First-principles data

clean Ru(0001), dicarbonyl(cyclopentadienyl)(ethyl)ruthenium adsorbed on a full inhibitor layer of bis(dimethylamino)dimethylsilane (bound by SiMe2(NMe2)2 → SiC6H17N2* + ½ H2; 1.9 per nm²), less one molecule per cell,, lateral cell area: 1.57 nm² | r2SCAN+rVV10 | min. d(Ru···Ru) between adsorbate and surface 2.81 Å | shortest carbon–ruthenium distance, from the molecule to the surface 1.89 Å | Ru height of the precursor above the pristine layer's top heavy atom -2.2 Å | sum of the Bader net atomic charges over the adsorbed molecule -1.00 e